Calculated properties

Within PET-OMat-S (machine-learned potential), Mg₄SeTe₃ (space group #31) is found to have a volume of 32.5 Å³ per atom. Sc₂Se₂Te (space group #71) was studied in PET-OMAD-S+D3(BJ) (machine-learned potential), where its volume equals 24.2 Å³ per atom. Within PBEsol, Al₃Cu (space group #13) is found to have a volume of 14.7 Å³ per atom. RhScLa (space group #129) was studied in PET-MAD-S 1.6 (machine-learned potential) (remark: doubtful: it relaxed to a cell whose proportions differ from the given one's by over 8%), where its volume equals 23.6 Å³ per atom. LaSc2Cu (space group P4mm) was studied in r2SCAN+SOC, where its volume equals 24.3 Å³ per atom. Zn₂Mg₂S₃Te (space group #38) (-3.6% [010] uniaxial strain) was studied in MS-PBEl, where its volume equals 23.5 Å³ per atom. Within MACE-MPA-0 (machine-learned potential), Zn₆ZrLu (space group #187) is found to have a volume of 17.2 Å³ per atom. Within PBEsol, GaInAg₂SSe₃ (space group #1) is found to have a volume of 24.8 Å³ per atom.